Calculated properties

r²SCAN run on low-density a-InGaZnO4 (ρ = 5.53 g/cm³), O atom (bonded to 3 In and 1 Zn; 2.66 Å from the defect) at an O vacancy (charge 0; the missing O was bonded to 3 In and 1 Zn; nearest metals In at 1.7 Å, Zn at 2.0 Å, In at 2.5 Å, In at 2.9 Å and In at 2.9 Å) (remark: not checked against measurements; a learned potential made the glass; with the core hole its sign may differ) finished: initial-state O 1s binding-energy shift (relative to its element's mean in the defect-free film) = 0.31 eV, initial-state O 1s binding-energy shift (relative to the same atom without the defect) = 0.06 eV